First-principles data

When arsenopyrite-type RuSbTe (element: Sb) is calculated with r2SCAN, calibrated, the IS (121Sb) is -0.19 mm/s.